{"compound": "Ru (0001), bare", "system": "reaction AlEt3 → AlEt2* + Et* (AlEt3 = triethylaluminium) at a full inhibitor layer of (dimethylamino)trimethylsilane (bound by SiMe3(NMe2) → SiC5H14N* + ½ H2; 1.9 per nm²), 1.57 nm² supercell", "method": "optB88-vdW//r²SCAN+rVV10", "remark": "not checked against measurements; the inhibitors move aside, over an unknown barrier; the top may be a constrained point on the way into the layer", "TS energy relative to separated reactants [eV]": -0.17}
{"compound": "bare non-crystalline InGaZnO4", "system": "intact adsorbed TaCl5, surface coverage 0.86 nm⁻²", "method": "r²SCAN on r²SCAN+rVV10 geometries", "remark": "one small patch, and a learned potential made the glass; partly dissociated, with a bond stretched by over 18%; a bond of the surface opens", "ΔE_vac relative to the adsorbate-free surface [eV]": 0.17}